{"formula": "Hf2CSe", "sg": "P63/mmc", "case": "+1.6% biaxial strain in the (0001) plane", "xc": "rev-vdW-DF2", "DOS within ~0.2 eV of EF [states/eV per atom]": 0.182}
{"formula": "L12 Cu3Ag", "sg": "Pm-3m", "xc": "BLYP", "DOS within ~0.2 eV of EF [states/eV per atom]": 0.350, "average band velocity magnitude at EF [10⁵ m/s]": 9.133}
{"formula": "Ti4MoRh3", "sg": "P4/mmm", "xc": "DFT (LDA)", "DOS within ~0.2 eV of EF [states/eV per atom]": 0.878}
{"formula": "ordered IrIn0.2Al0.8", "sg": "P4/mmm", "xc": "r²SCAN+rVV10", "DOS within ~0.2 eV of EF [states/eV per atom]": 0.227}
{"formula": "CuSb", "sg": "P21/m", "case": "under 8 GPa pressure", "xc": "optB88-vdW", "DOS within ~0.2 eV of EF [states/eV per atom]": 0.381, "average band velocity magnitude at EF [10⁵ m/s]": 10.11}
{"formula": "Zr4MoN4", "sg": "I4/m", "xc": "revTPSS", "DOS within ~0.2 eV of EF [states/eV per atom]": 0.233}
{"formula": "Zr2InTe4", "sg": "P2/m", "xc": "DFT-PBEsol", "DOS within ~0.2 eV of EF [states/eV per atom]": 0.470, "Hill shear modulus [GPa]": 18.67, "polycrystalline Young's modulus (Hill) [GPa]": 45.98, "Voigt-Reuss-Hill Poisson ratio ν_VRH": 0.231, "aggregate compressional wave velocity VP [km s⁻¹]": 2.975, "speed of sound (shear waves, polycrystal) [km s⁻¹]": 1.759}
{"formula": "Hg2Al3", "sg": "P-3m1", "xc": "DFT-r2SCAN", "DOS within ~0.2 eV of EF [states/eV per atom]": 0.344}
{"formula": "NbVNi6", "sg": "P-6m2", "xc": "DFT-HSE06", "DOS within ~0.2 eV of EF [states/eV per atom]": 0.321}
{"formula": "Ru2Al3", "sg": "I4/mmm", "case": "-1% equibiaxial strain in (001)", "xc": "OFR2", "DOS within ~0.2 eV of EF [states/eV per atom]": 0.271, "E(ε) − E(0) [meV per atom]": 3.458, "average in-plane stress (σxx + σyy)/2 (tensile > 0) [GPa]": -3.921}
{"formula": "LiZr3O6", "sg": "Cm", "xc": "DFT-PBEsol", "DOS within ~0.2 eV of EF [states/eV per atom]": 0.399}
{"formula": "TiTaRe2Mo2", "sg": "Imm2", "case": "under 5 GPa pressure", "xc": "DFT-r2SCAN", "DOS within ~0.2 eV of EF [states/eV per atom]": 1.017}
{"formula": "Pt2Al3", "sg": "P63/mmc", "case": "under 6 GPa pressure", "xc": "DFT (LDA)", "DOS within ~0.2 eV of EF [states/eV per atom]": 0.392}
{"formula": "TaRh3Co3Al", "sg": "Amm2", "xc": "TM", "DOS within ~0.2 eV of EF [states/eV per atom]": 0.857}
{"formula": "Sn5Si3", "sg": "P-4m2", "xc": "MN15-L", "DOS within ~0.2 eV of EF [states/eV per atom]": 0.062}
{"formula": "Co2Ni2PtAl5", "sg": "P2/m", "xc": "DFT-r2SCAN", "DOS within ~0.2 eV of EF [states/eV per atom]": 0.522}